{"compound": "Li₈Te₂O₉", "space_group": "P1̄", "method": "r2SCAN", "shear modulus [GPa]": 34, "Young's modulus [GPa]": 86}
{"compound": "Hf₆In₂N", "space_group": "Fm3̄m", "method": "r2SCAN", "shear modulus [GPa]": 46, "Young's modulus [GPa]": 123}
{"compound": "Y5Ru2O12", "space_group": "C2/m", "method": "r2SCAN", "shear modulus [GPa]": 74, "Young's modulus [GPa]": 195}
{"compound": "PmTiSbO₆", "space_group": "P312", "method": "r2SCAN", "shear modulus [GPa]": 68, "Young's modulus [GPa]": 178}
{"compound": "chalcopyrite MgSiAs₂", "method": "r2SCAN", "shear modulus [GPa]": 32, "Young's modulus [GPa]": 83}
{"compound": "Ni₅B₃", "space_group": "Cmcm", "method": "r2SCAN", "shear modulus [GPa]": 70, "Young's modulus [GPa]": 190}
{"compound": "LaPtAu", "space_group": "Pmma", "method": "r2SCAN+rVV10", "shear modulus [GPa]": 27, "Young's modulus [GPa]": 75}
{"compound": "YRh4Ge6", "space_group": "I-42m", "method": "LDA", "shear modulus [GPa]": 66, "Young's modulus [GPa]": 174}
{"compound": "Cs₅Ga₃Se₇", "space_group": "C2/m", "method": "r2SCAN+rVV10", "shear modulus [GPa]": 7, "Young's modulus [GPa]": 18}
{"compound": "Sb₄Te₂Se", "space_group": "R3̄m", "method": "r2SCAN+rVV10", "shear modulus [GPa]": 20, "Young's modulus [GPa]": 51}
{"compound": "Mn₅V₄O₁₂", "space_group": "C2/c", "method": "r2SCAN+U", "shear modulus [GPa]": 56, "Young's modulus [GPa]": 151}
{"compound": "Sr₃Ga₂N₄", "space_group": "C2/c", "method": "r2SCAN", "shear modulus [GPa]": 55, "Young's modulus [GPa]": 139}
{"compound": "RbWCl₆", "space_group": "C2/c", "method": "r2SCAN", "shear modulus [GPa]": 6, "Young's modulus [GPa]": 15}
{"compound": "Mg₃WN₄", "space_group": "Pmn2₁", "method": "r2SCAN", "shear modulus [GPa]": 62, "Young's modulus [GPa]": 160}
{"compound": "SrCa₂WN₄", "space_group": "Pbca", "method": "r2SCAN", "shear modulus [GPa]": 40, "Young's modulus [GPa]": 103}
{"compound": "NaAg₇Cd₄Si₄Te₈Se₈", "space_group": "P1", "method": "r2SCAN+rVV10", "shear modulus [GPa]": 13, "Young's modulus [GPa]": 35}
{"compound": "tetragonal TlInTe2", "space_group": "I4/mcm", "method": "r2SCAN", "shear modulus [GPa]": 13, "Young's modulus [GPa]": 33}
{"compound": "K2ZnSiO4", "space_group": "Pca21", "method": "r2SCAN", "shear modulus [GPa]": 32, "Young's modulus [GPa]": 83}
{"compound": "Zr₂P₃S", "space_group": "P4mm", "method": "r2SCAN", "shear modulus [GPa]": 76, "Young's modulus [GPa]": 192}
{"compound": "Na₂BaMnV₂O₈", "space_group": "P3̄", "method": "r2SCAN+U", "shear modulus [GPa]": 32, "Young's modulus [GPa]": 84}
{"compound": "Ag₂ZnSiSeS₃", "space_group": "Cm", "method": "r2SCAN+rVV10", "shear modulus [GPa]": 20, "Young's modulus [GPa]": 54}
{"compound": "YHf2N3", "space_group": "P-3m1", "method": "r2SCAN", "shear modulus [GPa]": 169, "Young's modulus [GPa]": 412}
{"compound": "Ca₃GaAs₃", "space_group": "Pnma", "method": "r2SCAN+rVV10", "shear modulus [GPa]": 34, "Young's modulus [GPa]": 84}
{"compound": "TbPd₅Ge", "space_group": "P4/mmm", "method": "r2SCAN", "shear modulus [GPa]": 57, "Young's modulus [GPa]": 152}
{"compound": "double perovskite La₂ZnTiO₆", "method": "r2SCAN+rVV10", "shear modulus [GPa]": 75, "Young's modulus [GPa]": 196}
{"compound": "Ba₄GeO", "space_group": "C2/c", "method": "r2SCAN", "shear modulus [GPa]": 6, "Young's modulus [GPa]": 16}
{"compound": "SrSn₃Se₄", "space_group": "R3̄m", "method": "r2SCAN+rVV10", "shear modulus [GPa]": 30, "Young's modulus [GPa]": 77}
{"compound": "CsBiSiS₄", "space_group": "P2₁/c", "method": "r2SCAN", "shear modulus [GPa]": 10, "Young's modulus [GPa]": 25}
{"compound": "Ti4WC5", "space_group": "C2/m", "method": "r2SCAN", "shear modulus [GPa]": 218, "Young's modulus [GPa]": 523}
{"compound": "Mn2Ir", "space_group": "Cmmm", "method": "r2SCAN", "shear modulus [GPa]": 110, "Young's modulus [GPa]": 271}
{"compound": "ZrNiGa", "space_group": "P6̄2m", "method": "r2SCAN+rVV10", "shear modulus [GPa]": 87, "Young's modulus [GPa]": 219}
{"compound": "CaPd₂Ag", "space_group": "I4/mmm", "method": "PBEsol", "shear modulus [GPa]": 38, "Young's modulus [GPa]": 101}